Calculated properties

When a freestanding sheet of MoSeTe in P6_3mc, hexagonal (2 layers) is calculated with HSE06@PBE (remark: doubtful), the IP is 5.58 eV.

When Cd replacing Sn in SnAuNi2 in P4/mmm, tetragonal (1 in 8) is calculated with r²SCAN, the density of states within about 0.4 eV of the Fermi energy is 0.547 states/eV per atom.

We ran PBEsol on the (110) surface of BeCo in Pm-3m (9.2 Å film) and found that its electron work function is 4.91 eV.

We ran MACE-MPA-0 (machine-learned potential) on MoW2Si6 in Fmmm, orthorhombic and found that its bulk modulus B_0 is 288 GPa.

We ran LAK on the (11-20) hexagonal indium nitride surface (7.1 Å film) and found that its IP is 5.58 eV.

We ran LDA on a freestanding sheet of ordered In0.5Ga0.5Se in R3m, rhombohedral (2 layers) (remark: doubtful) and found that its conduction band minimum below the vacuum level is 4.76 eV.

We ran PBEsol on the (100) Ni2Pd2PtFe surface in C2, monoclinic (4.3 Å film) and found that its mean nearest-neighbor separation is 2.486 angstrom, its vertical distance between the film's topmost and bottommost nuclei is 2.370 angstrom and its minimum nearest-neighbour distance is 2.405 angstrom.

We ran revPBE+D3(BJ) on the (11-20) ordered Sn0.25Ge0.75 surface in R3m, rhombohedral (6.4 Å film, hydrogen-capped) and found that its theoretical bandgap energy is 0.99 eV.

When FeCrTe2 in P-3m1, trigonal is calculated with PBEsol, the lowest zone-centre optic mode frequency (negative when imaginary) is 151.3 cm⁻¹.

We ran PBE on the (11-20) MnCdSeTe surface in R3m, rhombohedral (4.4 Å film) (remark: not the ground state) and found that its conduction band minimum below the vacuum level is 3.81 eV.

We ran RPBE+D3 on a neutral vacant N site (site 1 of 8) in ordered Ge0.5Si2.5N4 in Pm, monoclinic (28-atom cell, from the pure elements) (remark: doubtful: it includes the strain energy of another functional's geometry) and found that its formation enthalpy is 5.10 eV.

When a neutral vacant Mg site in AlGaMgO4 in Imma, orthorhombic (28-atom cell) is calculated with PBE+D3(BJ), the cell spin magnetic moment is 2 μB and the maximum atom-resolved spin moment is 0.455 μB.